Computed values

Within DFT (r2SCAN), TaW [Cm] is found to have an elastic constant (C44) of 79.0 GPa, an elastic constant (C55) of 83.8 GPa, an elastic constant (C66) of 74.9 GPa, an elastic constant (C15) of 8.5 GPa, an elastic constant (C25) of 1.8 GPa and an elastic constant (C35) of -12.7 GPa.